Al3PAs2 [I-4m2, tetragonal], P = 1 GPa; PET-OMat-S (machine-learned potential); Tr(κ_L)/3 at 300 K 46.33 W m-1 K-1; phonon thermal conductivity perpendicular to the c-axis at 300 K 50.63 W m-1 K-1; κ_ph ∥ c at 300 K 37.72 W m-1 K-1; mean κ_lat of the monoisotopic crystal at T = 300 K 46.33 W m-1 K-1
LiAu2ZnAl [P3m1, trigonal]; DFT (LDA); ΔE_f -0.40 eV atom⁻¹